When the boron–zinc neutral-atom pair in isolation (lowest electronic state found, classical scattering by the repulsive part of the potential, by centre-of-mass energy) is calculated with scalar-relativistic Hartree-Fock (remark: not checked against measurements), the momentum transfer cross-section σmt at a collision energy of 100 eV is 1.92 Å², the momentum transfer cross-section σmt at a collision energy of 300 eV is 1.05 Å², the momentum transfer cross-section σmt at a collision energy of 1000 eV is 0.472 Å² and the momentum transfer cross-section σmt at a collision energy of 3000 eV is 0.188 Å². When an O atom (bonded to 1 Ga and 2 Zn; to 2 Ga and 2 Zn without the defect; 3.69 Å from the defect) at interstitial H (charge +1; as a hydroxyl; nearest metals In at 2.5 Å, Zn at 2.5 Å, Zn at 2.5 Å, Ga at 2.7 Å and Ga at 3.0 Å) in amorphous mixed oxide of indium, gallium and zinc in the atomic proportions 3:1:2 is calculated with r²SCAN (remark: such values missed their lab check; a learned potential made the glass), the ¹⁷O C_Q is -3.44 MHz and the quadrupolar asymmetry parameter ηQ is 0.87. When the reaction BH2* → BH* + H* (decomposition of an adsorbed fragment; the group's H moves to a surface C atom that is two bonds from its site) at two neighbouring top atoms (C-BH2 and bare C) on 4H-SiC(0001̄) that is otherwise covered with H (0.98 nm² cell) is calculated with transition-state theory on ωB97M-V//r²SCAN+rVV10 with a CCSD(T) cluster correction (remark: r2SCAN+rVV10 missed its lab check on barriers), the log10 k (k in s⁻¹) at 1100 °C is 8.6, the log10 k (k in s⁻¹) at 1350 °C is 9.3 and the log10 k (k in s⁻¹) at 1600 °C is 9.8. We ran r²SCAN on r²SCAN+rVV10 geometries on a C atom (in C2H5S; bonded to 3 H and C) of the adsorbed product of the step OH* + EtSH → SEt* + H2O on hydroxylated anatase TiO2(001), with 4.7 terminal OH per nm² (coverage 0.78 per nm²) (remark: the real surface's full reconstruction is left out; the product may have lower forms) and found that its ground-state Bader charge of C is 0.04 e, its final-state partial charge on C from Bader analysis, including the charge of the core hole is -1.08 e and its increase in the adsorbate's Bader electron population with the core hole (an overestimate of the charge transfer) is 0.19. We ran r²SCAN+rVV10 on Hf(NMe2)4 adsorbed on bare TiN(100) (coverage 0.86 per nm², intact) and found that its shortest adsorbate–surface N–Ti distance is 2.28 Å, its shortest adsorbate–surface Hf–N distance is 2.29 Å, its largest change in d(Hf–N) from the free to the adsorbed molecule is 0.163 Å and its largest change in d(C–N) from the free to the adsorbed molecule is 0.021 Å. We ran transition-state theory on rev-vdW-DF2//r²SCAN+rVV10 on bis(acetylacetonato)dicarbonylruthenium adsorbed on amorphous SiO2 with 4.1 OH per nm² (1.45 nm² cell, gas at 10 Pa) (remark: not checked against measurements; one patch of a glass that a learned potential made; the slab has a lower form) and found that its log10 of the equilibrium fractional coverage by the intact molecule at 250 °C, ignoring reactions is -5.6. When MoCl5 adsorbed on a full inhibitor layer of butylamine (bound by BuNH2 → C4H10N* + ½ H2; 6.1 per nm²), less one molecule per cell, on bare W(110) surface (1.48 nm² cell) is calculated with transition-state theory on rev-vdW-DF2//r²SCAN+rVV10 (remark: not checked against measurements; it binds more strongly between the inhibitors; the adsorbed precursor is ionized, so this holds only at about one per cell; with estimated vibrations), the Arrhenius desorption activation energy of the intact molecule at 400 °C is 1.33 eV, the lg(k_des/s⁻¹), molecular desorption, T = 250 °C is 4.0, the lg(k_des/s⁻¹), molecular desorption, T = 400 °C is 6.9 and the lg(k_des/s⁻¹), molecular desorption, T = 550 °C is 8.7. When Au adatom on free-standing monolayer GaTe is calculated with HSE (remark: the same atoms are lower as another defect; such sites, shapes and spins missed their lab check), the atomic charge of Au by Bader partitioning, total charge 0 is -0.34 e, the net magnetic moment from spin at q = -1 is 0.0 μB, the separation between the Au atom and its closest neighbour, Te, for q = -1 is 2.96 Å, the vertical height of Au above the outermost atomic layer of the monolayer, charge state -1 is 1.88 Å and the atomic charge of Au by Bader partitioning, total charge -1 is -0.44 e. When the reaction [C2H3O2]* + Ru(EtCp)2 → EtCp* + [C2H3O2]Ru(EtCp)* (Ru(EtCp)2 = bis(ethylcyclopentadienyl)ruthenium) at a full inhibitor layer of acetic acid (bound by AcOH + OH* → C2H3O2* + H2O; 5.6 per nm²) on Cu2O(100) with 5.6 bridging OH per nm² (a model of copper's native oxide) (1.43 nm² cell, gas at 10 Pa) is calculated with transition-state theory on rev-vdW-DF2//r²SCAN+rVV10 (remark: not checked against measurements; a higher saddle may lie on the way; a surface atom is drawn up, over an unknown barrier; no saddle was found; the product can fall back, so it assumes a further step that takes 1 s; the products lie above the transition state; with estimated vibrations), the base-10 logarithm of the per-site net rate in s⁻¹ at 150 °C, assuming no competing reactions is -59.1, the base-10 logarithm of the per-site net rate in s⁻¹ at 250 °C, assuming no competing reactions is -50.5 and the base-10 logarithm of the per-site net rate in s⁻¹ at 350 °C, assuming no competing reactions is -44.5. When the etch step (*N)ZrF3 + HF(g) → *NH + ZrF4(g) (HF breaking the last Zr-N back bond; once the site has reacted with 2 HF; Zr in place of the reacting Si atom; the site also has a dative bond to *NH2) on (0001) face of beta-Si₃N₄ carrying 6.0 NH₂ and 6.0 NH groups per square nanometer (1.50 nm² cell) is calculated with RPBE//r²SCAN+rVV10 (remark: not checked against measurements; a lower adsorbed state, with the proton already passed, may exist), the reactant adsorption energy (negative if bound) is -0.35 eV. When an aluminum self-interstitial (Alᵢ) in cubic intermetallic PtAl [P2₁3] (in an open site, not as a dumbbell, lowest such form found) is calculated with RPBE + dilute-defect thermodynamics with r²SCAN vibrations (remark: not checked against measurements), the lg cd at thermal equilibrium, 400 °C, stoichiometric material, cd per lattice site is -31.5, the log10 of the equilibrium defect concentration per lattice site at 400 °C with 0.2 at.% excess Al is -25.8 and the log10 of the equilibrium defect concentration per lattice site at 400 °C with 0.2 at.% excess Pt is -35.2. We ran r²SCAN + dilute-defect thermodynamics on Al vacancy in Al3Lu [Pm-3m] (remark: this method missed its lab check on diffusion in compounds) and found that its Arrhenius formation energy at 300 °C at exact stoichiometry is 1.31 eV, its E_f^eff (300 °C, 0.2 at.% excess Al) is 1.75 eV and its E_f^eff (300 °C, 0.2 at.% excess Lu) is 0.75 eV.